Computed values

With DFT-r2SCAN, we obtain for AgGeSiP3 (Cc, No. 9) a bulk modulus B of 85 GPa. With r2SCAN+rVV10, we obtain for InSmS3 (Pmc21, No. 26) a bulk modulus B of 77 GPa.